Calculated properties

- Mn₂RuN (manganese ruthenium nitride) (R3m): r2SCAN unscreened plasma energy of free electrons 3.37 eV, plasmonic quality −ε1/ε2 at 633 nm 0.03, sunlight absorbed by an opaque piece 37 %, daylight through a 10 nm film 17 %, mean interband ε2 from 800 to 2500 nm 56
- iridium (Ir) (R3̄m): r2SCAN unscreened plasma energy of free electrons 8.54 eV, least unscreened plasma energy over polarisations 7.60 eV, plasmonic quality −ε1/ε2 at 633 nm 0.50, sunlight absorbed by an opaque piece 23 %, daylight through a 10 nm film 10 %, width of hyperbolic range 0.00 eV